{"compound": "Hf5AlSiC3", "space_group": "R3m", "method": "SevenNet-0 (machine-learned potential)", "polycrystalline shear modulus in the Voigt-Reuss-Hill approximation [GPa]": 71.04, "isotropic Young's modulus in the Voigt–Reuss–Hill (VRH) scheme [GPa]": 185.6, "elastic constant C11 [GPa]": 247.7, "elastic constant C12 [GPa]": 104.2, "elastic constant C13 [GPa]": 121.0, "elastic constant C33 [GPa]": 251.2}
{"compound": "ZrTa2", "space_group": "Fmmm", "method": "PET-OMAD-S (machine-learned potential)", "polycrystalline shear modulus in the Voigt-Reuss-Hill approximation [GPa]": 22.18, "isotropic Young's modulus in the Voigt–Reuss–Hill (VRH) scheme [GPa]": 63.10, "Hill-averaged Poisson ratio": 0.422, "isotropic aggregate VP [km/s]": 3.515, "polycrystalline shear wave velocity [km/s]": 1.290, "Debye temperature from elastic constants [K]": 164.0}
{"compound": "Al2ScInN4", "space_group": "R3m", "method": "PET-MAD-S 1.6+D3(BJ) (machine-learned potential)", "polycrystalline shear modulus in the Voigt-Reuss-Hill approximation [GPa]": 150.7, "isotropic Young's modulus in the Voigt–Reuss–Hill (VRH) scheme [GPa]": 372.4, "elastic constant C11 [GPa]": 460.1, "elastic constant C12 [GPa]": 153.4, "elastic constant C13 [GPa]": 90.10, "elastic constant C33 [GPa]": 524.6}
{"compound": "ZrMoN2", "space_group": "P4/mmm", "system": "using the ZrHfN2 cell parameters", "method": "MACE-MPA-0 (machine-learned potential)", "polycrystalline shear modulus in the Voigt-Reuss-Hill approximation [GPa]": 82.61, "isotropic Young's modulus in the Voigt–Reuss–Hill (VRH) scheme [GPa]": 217.6, "elastic constant C11 [GPa]": 293.5, "elastic constant C12 [GPa]": 187.9, "elastic constant C13 [GPa]": 103.5, "elastic constant C33 [GPa]": 410.1}
{"compound": "ordered Ga0.75Al0.25As", "space_group": "P-4m2", "method": "PBEsol", "polycrystalline shear modulus in the Voigt-Reuss-Hill approximation [GPa]": 42.32, "isotropic Young's modulus in the Voigt–Reuss–Hill (VRH) scheme [GPa]": 105.7, "Hill-averaged Poisson ratio": 0.249, "calculated Vickers hardness (empirical relation) [GPa]": 6.391, "isotropic aggregate VP [km/s]": 5.086}
{"compound": "YMn2Sb2", "space_group": "P-3m1", "method": "PET-OMat-S (machine-learned potential)", "polycrystalline shear modulus in the Voigt-Reuss-Hill approximation [GPa]": 8.20, "isotropic Young's modulus in the Voigt–Reuss–Hill (VRH) scheme [GPa]": 23.28, "elastic constant C11 [GPa]": 82.22, "elastic constant C12 [GPa]": 35.33, "elastic constant C13 [GPa]": 32.56, "elastic constant C33 [GPa]": 73.69}
{"compound": "V3PdCu3Zn", "space_group": "P4mm", "method": "PET-MAD-S 1.6 (machine-learned potential)", "polycrystalline shear modulus in the Voigt-Reuss-Hill approximation [GPa]": 58.61, "isotropic Young's modulus in the Voigt–Reuss–Hill (VRH) scheme [GPa]": 155.7, "elastic constant C11 [GPa]": 190.0, "elastic constant C12 [GPa]": 136.2, "elastic constant C13 [GPa]": 129.2, "elastic constant C33 [GPa]": 189.5}
{"compound": "MoIrSi", "space_group": "F-43m", "method": "PET-OMat-S (machine-learned potential)", "polycrystalline shear modulus in the Voigt-Reuss-Hill approximation [GPa]": 64.80, "isotropic Young's modulus in the Voigt–Reuss–Hill (VRH) scheme [GPa]": 177.3, "elastic constant C11 [GPa]": 285.6, "elastic constant C12 [GPa]": 193.3, "elastic constant C44 [GPa]": 81.34, "Hill-averaged Poisson ratio": 0.368}
{"compound": "ordered In0.5Ga0.5N", "space_group": "P3m1", "method": "PBE", "polycrystalline shear modulus in the Voigt-Reuss-Hill approximation [GPa]": 69.31, "isotropic Young's modulus in the Voigt–Reuss–Hill (VRH) scheme [GPa]": 178.2, "elastic constant C11 [GPa]": 231.1, "elastic constant C12 [GPa]": 92.94, "elastic constant C13 [GPa]": 79.28}
{"compound": "MoIrSiGe", "space_group": "Pmm2", "method": "PET-OMat-S (machine-learned potential)", "polycrystalline shear modulus in the Voigt-Reuss-Hill approximation [GPa]": 59.93, "isotropic Young's modulus in the Voigt–Reuss–Hill (VRH) scheme [GPa]": 164.1, "Hill-averaged Poisson ratio": 0.369, "isotropic aggregate VP [km/s]": 5.060, "polycrystalline shear wave velocity [km/s]": 2.304, "Debye temperature from elastic constants [K]": 318.6}
{"compound": "Pt2Co2SiGe3", "space_group": "Pm", "method": "PET-OMat-S (machine-learned potential)", "polycrystalline shear modulus in the Voigt-Reuss-Hill approximation [GPa]": 69.17, "isotropic Young's modulus in the Voigt–Reuss–Hill (VRH) scheme [GPa]": 180.6, "Hill-averaged Poisson ratio": 0.305, "isotropic aggregate VP [km/s]": 4.812, "polycrystalline shear wave velocity [km/s]": 2.547, "Debye temperature from elastic constants [K]": 346.2}
{"compound": "YGa2N3", "space_group": "P-3m1", "method": "PET-MAD-S 1.6 (machine-learned potential)", "polycrystalline shear modulus in the Voigt-Reuss-Hill approximation [GPa]": 94.94, "isotropic Young's modulus in the Voigt–Reuss–Hill (VRH) scheme [GPa]": 247.5, "elastic constant C11 [GPa]": 380.1, "elastic constant C12 [GPa]": 156.8, "elastic constant C13 [GPa]": 95.22, "elastic constant C33 [GPa]": 433.2}
{"compound": "Fe6CoNi", "space_group": "P4/mmm", "method": "EAM (force field)", "polycrystalline shear modulus in the Voigt-Reuss-Hill approximation [GPa]": 69.35, "isotropic Young's modulus in the Voigt–Reuss–Hill (VRH) scheme [GPa]": 183.1, "elastic constant C11 [GPa]": 300.1, "elastic constant C12 [GPa]": 63.67, "elastic constant C13 [GPa]": 147.9, "elastic constant C33 [GPa]": 206.2}
{"compound": "MgHfHg6", "space_group": "P-6m2", "method": "PET-OMat-S (machine-learned potential)", "polycrystalline shear modulus in the Voigt-Reuss-Hill approximation [GPa]": 6.24, "isotropic Young's modulus in the Voigt–Reuss–Hill (VRH) scheme [GPa]": 18.09, "elastic constant C11 [GPa]": 62.68, "elastic constant C12 [GPa]": 61.27, "elastic constant C13 [GPa]": 46.08, "elastic constant C33 [GPa]": 108.0}
{"compound": "Ba2HgZnO4", "space_group": "P2", "method": "MACE-MPA-0 (machine-learned potential)", "polycrystalline shear modulus in the Voigt-Reuss-Hill approximation [GPa]": 18.01, "isotropic Young's modulus in the Voigt–Reuss–Hill (VRH) scheme [GPa]": 49.39, "Hill-averaged Poisson ratio": 0.371, "isotropic aggregate VP [km/s]": 3.676, "polycrystalline shear wave velocity [km/s]": 1.664, "Debye temperature from elastic constants [K]": 208.3}
{"compound": "GaAl2As2Sb", "space_group": "P3m1", "method": "LDA", "polycrystalline shear modulus in the Voigt-Reuss-Hill approximation [GPa]": 38.18, "isotropic Young's modulus in the Voigt–Reuss–Hill (VRH) scheme [GPa]": 95.93, "elastic constant C11 [GPa]": 121.6, "elastic constant C12 [GPa]": 39.73, "elastic constant C13 [GPa]": 33.22, "elastic constant C33 [GPa]": 134.9}